Computed values

compound, symmetry, functional, energy relative to the composition-weighted average of Ba₆S₅ and Ba₆Se₅ in their C2/m forms [meV/atom]
Ba₆Se₃S₂, No. 5, DFT (PBEsol), 3.150